Calculated properties

Formula & Functional & Remark & Result \\
\hline
single Zr adatom on clean NiSi(010) (Pnma setting with b as the shortest axis) & r2SCAN+rVV10 & the adatom is metastable, as it's lower once it enters or rearranges the surface; the thin slab distorts; the surface is metastable, as it has a lower form & distance to the nearest Ni atom (at its lowest site) 2.52 Å; height above the clean surface's outermost atom (at its lowest site) 1.12 Å; Bader charge (at its lowest site) 1.42 e; magnitude of its Hirshfeld spin moment (at its lowest site) 0.00 μB \\
single Zn adatom on uncoated NiAl(110) & r2SCAN+rVV10 & - & distance to the nearest Ni atom (at the easiest hop's saddle) 2.27 Å; height above the clean surface's outermost atom (at the easiest hop's saddle) 1.95 Å; Bader charge (at the easiest hop's saddle) 0.04 e; magnitude of its Hirshfeld spin moment (at the easiest hop's saddle) 0.00 μB \\
homoepitaxial Ni adatom on Ni(111) under 3% biaxial compressive strain & RPBE & - & distance to the nearest Ni atom (at its lowest site) 2.32 Å; height above the clean surface's outermost atom (at its lowest site) 1.85 Å; Bader charge (at its lowest site) 0.11 e; magnitude of its Hirshfeld spin moment (at its lowest site) 0.90 μB; energy in the hcp hollow less that in the fcc hollow 0.015 eV \\